| formula | case | theory | remark | V_O filling energy per ½Cl2 (charge 0 vacant, +1 occupied, εF at the CBM, negative if energy is released) [eV] | V_O filling energy per ½Cl2 (charge +2 vacant, +1 occupied, εF at the CBM, negative if energy is released) [eV] |
|---|---|---|---|---|---|
| Cl on O's site in amorphous InGaZnO4 (cooled at 3 K/ps) | at an O site originally bonded to Ga at 1.88 Å, Zn at 2.02 Å, Zn at 2.10 Å, In at 2.29 Å | DD-PBE0 | a learned potential made the glass; not checked against measurements; one site in one model; includes a lasting rearrangement of the glass | -1.84 | -2.23 |